Simulation summary

SCAN+rVV10 gives a Li_Pd center in Y3Pd2Zn intermetallic (P4/mmm, #123) (substitution level 1/8) (remark: doubtful: it includes the strain energy of another functional's geometry) a substitution energy of 1.83 eV.
optB86b-vdW gives the (11-20) face of BaPdAgZn intermetallic (R3m, #160) (thickness t = 11.2 Å) a density of states within about 0.2 eV of the Fermi level of 0.478 states/eV per atom.
r2SCAN gives YPdGa2 (Cmcm) a volume of 18.3 Å³ per atom.
HSE06 predicts that the (010) surface of Sc2TiO5 (Cmcm) (10.2 Å film) has a theoretical smallest direct gap of 4.931 eV.
PET-OMat-S (machine-learned potential) predicts that ordered Rb2AlIn0.5Ga1.5 (Cm, #8) has an energy of formation of -0.06 eV per atom.
r2SCAN predicts that Y4Zn3Ga (R-3m) has a lattice constant a of 5.041 Å and a lattice constant c of 24.74 Å.
PBEsol predicts that a S_Se (q = 0) center in a sheet of SnSSe (24 atoms/cell) has an ionization potential of 6.37 eV.
LDA predicts that the (110) surface of Si2CGe (Fmm2) (13.0 Å film) has a theoretical band gap of 0.24 eV.